crystal	space group	system	method	result	experimental value
lithium nickel oxide (Li2NiO2)	P-3m1	-	r2SCAN	density 4.20 g/cm³; energy above competing phases 30 meV/atom; cohesive energy 4.35 eV/atom	-
MgBe2F6	P1	-	r2SCAN	density 2.37 g/cm³; energy above competing phases 59 meV/atom; cohesive energy 5.18 eV/atom	-
MgPt5P	P4/mmm	-	r2SCAN	density 16.09 g/cm³; energy above competing phases -76 meV/atom; cohesive energy 5.43 eV/atom; states at Fermi level 0.39 per eV per atom	-
GaTeI	Pnma	-	r2SCAN+D4	density 5.07 g/cm³; energy above competing phases -37 meV/atom	GaTeI (phase not stated): density 4.75 g/cm³
Cs2CaSnO4	Pca21	-	r2SCAN	density 4.57 g/cm³; energy above competing phases 53 meV/atom; cohesive energy 4.32 eV/atom	-
Re2Al3	P-3m1	no spin	r2SCAN	density 9.02 g/cm³; states at Fermi level 0.677 per eV per atom	-
BrCl	C2/m	-	r2SCAN+rVV10	density 3.39 g/cm³; energy above competing phases 39 meV/atom; cohesive energy 1.49 eV/atom	-
thorium tantalum nitride (ThTaN3)	Imma	-	r2SCAN	density 11.54 g/cm³; cohesive energy 7.32 eV/atom	-
La3Si6N11	P4bm	-	r2SCAN	density 4.87 g/cm³; energy above competing phases -29 meV/atom; cohesive energy 6.15 eV/atom	-
barium strontium niobium oxide (Ba3SrNb2O9)	P6_3/m	-	r2SCAN+rVV10	density 5.63 g/cm³; energy above competing phases -18 meV/atom; cohesive energy 6.43 eV/atom	-
calcium lanthanum tin hydride (CaLaSnH)	P4/nmm	-	r2SCAN	density 5.01 g/cm³; cohesive energy 3.64 eV/atom; states at Fermi level 0.062 per eV per atom	-
Hg2BOF3	Cm	-	r2SCAN+rVV10	density 6.94 g/cm³; cohesive energy 3.87 eV/atom	-
NaMgBeF5	C2/c	-	r2SCAN	density 2.82 g/cm³; energy above competing phases -10 meV/atom; cohesive energy 4.90 eV/atom	-
LiSrGa3 intermetallic	R-3m	-	r2SCAN	density 4.68 g/cm³; energy above competing phases 1 meV/atom; cohesive energy 2.88 eV/atom; states at Fermi level 0.29 per eV per atom	-
Cu3Tl2Ga10	I4/mmm	-	PBEsol	density 7.87 g/cm³; states at Fermi level 0.33 per eV per atom	-
LiYAl2 intermetallic	P4/mmm	-	r2SCAN	density 3.08 g/cm³; cohesive energy 3.49 eV/atom; states at Fermi level 0.547 per eV per atom	-